Computed values

We ran linear response in r2SCAN on vanadium aluminum carbide MAX phase and found that its r2SCAN electron-phonon coupling strength is 0.35.

We ran linear response in r2SCAN on TiTa2C3 (space group P-3m1) and found that its r2SCAN electron-phonon coupling strength is 0.67.

When TaGe (space group P213) is calculated with linear response in r2SCAN, the r2SCAN electron-phonon coupling strength is 0.33.

When ZrIrSi (space group #62) is calculated with linear response in r2SCAN, the r2SCAN electron-phonon coupling strength is 0.69.